{"formula": "Hf5Fe4Cu", "sg": "P4/mmm", "case": "(110) surface, 8.7 Å film", "xc": "HSE06", "remark": "doubtful", "near-E_F spin polarization [%]": -6.81}
{"formula": "CrGa2Sb2", "sg": "Ibam, orthorhombic", "case": "(010) face, 5.8 Å thick film", "xc": "HSE06", "remark": "doubtful", "near-E_F spin polarization [%]": 29.78}